DFT results

formula	symmetry	case	theory	result
VBaOF$_4$ (010)	Fdd2, No. 43	F termination above OF	r²SCAN+U	outer atoms move out from slab middle (F) -0.09 Å
cubic TiSrO$_3$ (210)	Pm-3m, No. 221	half a layer of SrO termination above TiO$_2$	r²SCAN	outer atoms move out from slab middle (Sr) -0.12 Å; outer atoms move out from slab middle (O) -0.11 Å